First-principles data

Ga3PTe3 (space group Cm), free carriers (electrons)
functional: HSE06 with spin–orbit coupling
maximum S²σ/τ at 300 K: 7.4 ×10¹⁰ W/(m K² s)
maximum S²σ/τ at 600 K: 25 ×10¹⁰ W/(m K² s)
maximum S²σ/τ at 900 K: 47 ×10¹⁰ W/(m K² s)

Ag2MgF8 (space group P21/c)
functional: r²SCAN
Ag RMS displacement per axis at 298 K: 0.103 Å
Mg RMS displacement per axis at 298 K: 0.106 Å
F RMS displacement per axis at 298 K: 0.137 Å

MgInVO4 (space group P4122), 300 K
functional: r2SCAN+U
phonon frequency at which cumulative κ_lat reaches 50% of the total: 70 cm-1
phonon frequency at which cumulative κ_lat reaches 90% of the total: 177 cm-1

CuPtGaO4 (space group Imma), free carriers (electrons)
functional: HSE06 with spin–orbit coupling
peak thermoelectric power factor per relaxation time at 300 K for a thermopower magnitude of 100 μV/K or more: 3.1 ×10¹⁰ W/(m K² s)

PrCuPb (space group P63/mmc)
functional: HSE
Seebeck coefficient α at 300 K without doping: -5 μV/K
Seebeck coefficient α at 600 K without doping: -12 μV/K
Seebeck coefficient α at 900 K without doping: -18 μV/K

Tb7PtI12 (space group R-3)
functional: r2SCAN+rVV10
remark: has imaginary modes; may be too low, without LO-TO splitting
highest phonon frequency ω_max: 177 cm-1

BaLa2TiN4 (space group Cmcm), holes in the valence band
functional: HSE06 with spin–orbit coupling
thermopower S with 1e+18 carriers/cm³ at 300 K: 691 μV/K
thermopower S with 1e+19 carriers/cm³ at 300 K: 493 μV/K
thermopower S with 1e+20 carriers/cm³ at 300 K: 299 μV/K
thermopower S with 1e+21 carriers/cm³ at 300 K: 117 μV/K

AgGaCr4Se8 (space group F-43m), at 600 K
functional: r²SCAN
50% thermal conductivity accumulation frequency at 100 nm grain size: 46 cm-1
90% thermal conductivity accumulation frequency at 100 nm grain size: 119 cm-1

AgMn2InSe4 (space group I-42m), 300 K
functional: r2SCAN+rVV10
κ_lat (a axis): 1.5 W/m-K
lattice thermal conductivity along the b axis: 1.5 W/m-K
c-axis phonon thermal conductivity kph: 1.4 W/m-K

Li2ZnGe (space group F-43m)
functional: r²SCAN
highest polar LO phonon frequency: 376 cm-1

MgP2O6 (space group C2/c), holes
functional: HSE06 with spin–orbit coupling
thermopower S with 1e+18 carriers/cm³ at 600 K: 759 μV/K
thermopower S with 1e+19 carriers/cm³ at 600 K: 560 μV/K
thermopower S with 1e+20 carriers/cm³ at 600 K: 361 μV/K
thermopower S with 1e+21 carriers/cm³ at 600 K: 159 μV/K

LiHgPO4 (space group P-421m)
functional: r2SCAN+rVV10
Li RMS displacement per axis at 0 K: 0.081 Å
Hg RMS displacement per axis at 0 K: 0.035 Å
P RMS displacement per axis at 0 K: 0.042 Å
O RMS displacement per axis at 0 K: 0.062 Å

Ba2Al2O5 (space group Imma), holes
functional: HSE06 with spin–orbit coupling
maximum S²σ/τ at 300 K: 26 ×10¹⁰ W/(m K² s)
maximum S²σ/τ at 600 K: 39 ×10¹⁰ W/(m K² s)
maximum S²σ/τ at 900 K: 41 ×10¹⁰ W/(m K² s)

Ga3AsTe2Se (space group Cm)
functional: HSE06 with spin–orbit coupling
Seebeck coefficient α at 900 K without doping: -449 μV/K

Na3Sn2ClF6 (space group R-3c)
functional: r²SCAN
hull distance: 0.0 meV atom⁻¹
E_coh: 3.93 eV per atom
ρ: 3.73 g cm⁻³
formation energy with SOC: -2.568 eV per atom

CdInAsS (space group R3m), holes in the valence band
functional: r2SCAN with spin–orbit coupling
remark: The undoped crystal's own electrons and holes change the coefficient by 10 μV/K or more up to 10¹⁸ per cm³ at 600 K and up to 10¹⁹ at 900 K, and the second set's often at heavier doping and lower temperature too. Those values, of which some even have their sign reversed, hang on the gap, and on giving electrons and holes the same relaxation time. r2SCAN usually makes a gap too narrow. HSE06 gives these bands a gap of 0.80 eV
thermopower S with 1e+18 carriers/cm³ at 300 K: 361 μV/K
thermopower S with 1e+19 carriers/cm³ at 300 K: 186 μV/K
thermopower S with 1e+20 carriers/cm³ at 300 K: 90 μV/K
thermopower S with 1e+21 carriers/cm³ at 300 K: 36 μV/K